First-principles data

We ran r2SCAN on a neutral C interstitial in RhCo3 [P63/mmc] (24-atom cell) and found that its max. displacement of host atoms is 0.108 Å.
We ran vdW-DF3-opt1 on Nb2 Ru1 Ta2 [No. 139] and found that its electronic DOS in a window of about ±0.2 eV centered on the Fermi energy is 0.630 states/eV per atom.
When a neutral Cu vacancy in CuAsO4 [C2/c] (36-atom cell, from the pure elements) is calculated with vdW-DF-cx (remark: doubtful: it includes the strain energy of another functional's geometry), the defect formation energy is 5.31 eV.
We ran PBEsol on Hf2 N3 Ti1(100) surface [No. 11] (16.2 Å thick film) and found that its work function is 4.00 eV.
We ran SCAN+rVV10 on NbPd2 [I4/mmm] and found that its electronic DOS in a window of about ±0.2 eV centered on the Fermi energy is 0.512 states/eV per atom and its ⟨vF⟩ is 4.184 10⁵ m/s.
We ran HSE06 on Cs2 F4 O2 Te1 [No. 12] and found that its cell volume per atom is 20.3 Å³/atom.
We ran r²SCAN-L on a neutral v_{Cd} center in Al2 Cd1 S3 Se1 [No. 1] (35-atom simulation cell, with respect to the elemental phases) (remark: doubtful: it includes the strain energy of another functional's geometry) and found that its defect formation energy is 4.05 eV.
When Mo6 V1 [No. 166] is calculated with r²SCAN-L, the electronic DOS in a window of about ±0.4 eV centered on the Fermi energy is 0.567 states/eV per atom.
We ran PBEsol on H2 Pd1 Rb2(110) surface [No. 139] (9.0 Å thick film) and found that its IP is 3.23 eV.
We ran SG4 on Cu1 In4(001) surface [No. 125] (5.8 Å thick film) and found that its electronic DOS in a window of about ±0.2 eV centered on the Fermi energy is 0.453 states/eV per atom.
We ran HSE06 on a (101)-oriented film of Ir2 Mg1 Ti2 (~11 Å thick, indexed on the ordered crystal's axes, outermost Ir replaced by Co) and found that its electronic DOS in a window of about ±0.2 eV centered on the Fermi energy is 0.487 states/eV per atom.
We ran HSE06 on Au5 Ca1 La4 [No. 123] (remark: doubtful: it includes the strain energy of another functional's geometry) and found that its formation energy is -0.78 eV atom⁻¹.
When Ga1 In3 Rh3 [No. 166] is calculated with HSE06, the electronic DOS in a window of about ±0.4 eV centered on the Fermi energy is 0.415 states/eV per atom.
We ran HSE06 on ordered In0.5Ga0.5F3(11-20) surface [No. 148] (10.3 Å thick film) and found that its theoretical minimum direct energy gap is 5.563 eV.
When a Ti_{Co} center in B2 CoFe [No. 221] (1 in every 16 substituted) is calculated with r2SCAN (remark: doubtful), the substitution energy is 0.31 eV.
We ran PBEsol on a neutral C_{i} center in Pd6 Ta1 Te1 [No. 123] (32 atoms per supercell) and found that its electronic DOS in a window of about ±0.4 eV centered on the Fermi energy is 0.517 states/eV per atom.
We ran HSE06 on In6 La5 Y1 [No. 71] (remark: doubtful: it includes the strain energy of another functional's geometry) and found that its formation energy is -0.63 eV atom⁻¹.
We ran r2SCAN on a Cs_{Ra} center in Hf1 O6 Ra1 Sn1 Sr1 [No. 216] (1 in every 4 substituted) and found that its substitution energy is 5.30 eV.
When the (010) surface of MgCdZn3Te5 [Cm] (8.8 Å film) is calculated with PET-OMAD-S (machine-learned potential), the specific surface energy is 0.29 J/m².
When As substituting for Te (next to 1 Hg and 3 Mg) in MgHg3SeTe3 [R3m] (1 in 12) is calculated with rev-vdW-DF2 (remark: doubtful: it includes the strain energy of another functional's geometry), the substitution energy is 1.26 eV.
When a neutral v_{Te} center in Br3 Hg2 Te1 [No. 14] (24-atom simulation cell, with respect to the elemental phases) is calculated with HSE06+D3(BJ) (remark: doubtful: it includes the strain energy of another functional's geometry), the defect formation energy is 1.41 eV.
When a Zn_{Al} center in Al2 C1 S1 [No. 115] (1 in every 16 substituted) is calculated with HSE06 (remark: doubtful: the k-mesh, or the interpolation on it, may be too coarse), the theoretical largest spacing between adjacent energy levels near the Fermi level is 1.149 eV.
We ran SCAN on Ag2 Ba1 Hf1 Se4(100) surface [No. 23] (10.0 Å thick film) and found that its theoretical minimum direct energy gap is 0.960 eV.
When Ag5 Au4 In1 Sn2 [No. 156] is calculated with r2SCAN, the a-axis length is 3.069 Å and the lattice parameter c is 28.40 Å.